DFT results

orthorhombic ordered BaSe0.8Te0.2 (space group Immm) was studied in r2SCAN meta-GGA, where its volume equals 38 Å³/atom.
Pb2MgSSe2 (space group Imm2) was studied in r2SCAN meta-GGA, where its volume equals 26 Å³/atom.